Calculations on W3MoSe8 (P-6m2) (+1% biaxial strain in the (0001) plane) with GGA-PBEsol yield a calculated direct gap E_g,dir of 1.181 eV.

With HSE, we obtain for ordered AlSe0.75S0.25 (P3m1) (-1% biaxial strain in the (0001) plane) a calculated band gap of 2.0 eV.